DFT results

germanium (100) surface in the 2×1 reconstruction with one hydrogen atom at each end of every dimer, etch step (*Ge)Ge(OH)3 + H2O(g) → *GeH + Ge(OH)4(g) (H2O breaking the last Ge-Ge back bond; once the site has reacted with 2 H2O), lateral cell size: 1.28 nm² | RPBE//r2SCAN+rVV10 (remark: r2SCAN+rVV10 missed its lab check on barriers) | activation energy E_a with respect to the adsorbed reactant state: 1.58 eV | saddle-point energy relative to the separated-reactant asymptote: 1.42 eV
short-circuited Ru(0001)/ZrO2(111)/Ru(0001) capacitor with a polar Pca2_1 film, 6 cation planes thick, hcp Ru strained to fit the film, abrupt single-domain model, polarization counted from cubic fluorite, with 1/2 O added and 1/2 H added for each outermost cation at its top interface, polarized toward the top interface | RPBE on r2SCAN+rVV10 geometries (remark: not checked against measurements) | electron barrier shift ΔΦ_e at the upper interface (nonstoichiometric minus stoichiometric): 0.42 eV
a shorted capacitor of polar (Pca21) HfO2 (001) between Ti-ended TiN(111) electrodes, 8 cation planes thick, rock-salt TiN strained to fit the film, abrupt single-domain model, polarization counted from cubic fluorite, with 1 O added for each outermost cation at its top interface, polarized away from the top interface, planes counted from the interface that the polarization points away from | r2SCAN+rVV10 (remark: not checked against measurements) | cation–anion polar displacement along the film normal in cation plane 7: 0.28 Å
Si0.5Ge0.5(100)-(2×1), with one F on each dimer atom, etch step (*Ge)(*GeF)(*Si)SiF + F(g) → (*GeF)(*Si)SiF2 + *Ge• (F• breaking the Si-Ge back bond, from the Si side), at a site where one Si atom starts bonded to F at 1.59, Si at 2.36, Ge at 2.39, Ge at 2.47 Å, 1.22 nm² cell | r2SCAN+rVV10 (remark: its electronic state is in doubt; one random arrangement of the alloy) | product-state length of the new Si-F bond: 1.59 Å